{"compound": "the gas-phase reaction HfCpCl3 + cyclo[NHSiH2NHSiH2] → Hf(NHSiH2NHSiH2Cl)CpCl2", "system": "second reactant: a molecular model of a silazane ring of two Si; surface modeled: silicon nitride", "method": "transition-state theory with Eckart tunneling on r2SCAN-D4//ωB97X-D3(BJ)", "remark": "not checked against measurements; a structure keeps a stray imaginary mode; overstated, as the saddle lies below the reactants", "log10 of the rate constant in cm³ molecule⁻¹ s⁻¹ (100 °C, high-pressure limit)": -16.0, "log10 of the rate constant in cm³ molecule⁻¹ s⁻¹ (200 °C, high-pressure limit)": -16.2, "log10 of the rate constant in cm³ molecule⁻¹ s⁻¹ (300 °C, high-pressure limit)": -16.2, "log10 of the rate constant in cm³ molecule⁻¹ s⁻¹ (400 °C, high-pressure limit)": -16.2}
{"compound": "the gas-phase addition MoO2Cl2 + SiH4 → MoO(SiH3)(OH)Cl2", "method": "transition-state theory with Eckart tunneling on PW6B95-D3(BJ)//ωB97X-D3(BJ)", "remark": "not checked against measurements; may be far slower at low pressure", "log10 of the rate constant in cm³ molecule⁻¹ s⁻¹ (100 °C, high-pressure limit)": -36.5, "log10 of the rate constant in cm³ molecule⁻¹ s⁻¹ (200 °C, high-pressure limit)": -31.7, "log10 of the rate constant in cm³ molecule⁻¹ s⁻¹ (300 °C, high-pressure limit)": -28.5, "log10 of the rate constant in cm³ molecule⁻¹ s⁻¹ (400 °C, high-pressure limit)": -26.1}
{"compound": "the gas-phase oxidative addition Rh(C2H4)(acac) + SiH2Cl2 → Rh(SiH2Cl)(C2H4)(acac)Cl", "system": "acac: acetylacetonate", "method": "transition-state theory with Eckart tunneling on ωB97M-V//ωB97X-D3(BJ)", "remark": "this method missed its lab check on rates; in ωB97M-V at 300 °C it's limited by collisions, so only an upper bound; overstated, as the saddle lies below the reactants; may be far slower at low pressure", "log10 of the rate constant in cm³ molecule⁻¹ s⁻¹ (100 °C, high-pressure limit)": -9.6, "log10 of the rate constant in cm³ molecule⁻¹ s⁻¹ (200 °C, high-pressure limit)": -9.5, "log10 of the rate constant in cm³ molecule⁻¹ s⁻¹ (300 °C, high-pressure limit)": -9.6, "log10 of the rate constant in cm³ molecule⁻¹ s⁻¹ (400 °C, high-pressure limit)": -9.9}
{"compound": "the gas-phase reaction Mo(MeCp)(CO)2(NO) + SiH(NH2)3 → MoH(CO)2(NO) + Si(NH2)3(cyclo[C(CH3)CHCHCHCH])", "system": "second reactant: a molecular model of a hydride on nitride; surface modeled: silicon nitride", "method": "transition-state theory with Eckart tunneling on PBE0-D3(BJ)//ωB97X-D3(BJ)", "remark": "not checked against measurements; in ωB97M-V at 300 °C it's limited by the products' separation, so only an upper bound; another of the model's groups binds in the highest saddle, which may lie too low", "log10 of the rate constant in cm³ molecule⁻¹ s⁻¹ (100 °C, high-pressure limit)": -50.8, "log10 of the rate constant in cm³ molecule⁻¹ s⁻¹ (200 °C, high-pressure limit)": -41.7, "log10 of the rate constant in cm³ molecule⁻¹ s⁻¹ (300 °C, high-pressure limit)": -35.7, "log10 of the rate constant in cm³ molecule⁻¹ s⁻¹ (400 °C, high-pressure limit)": -31.5}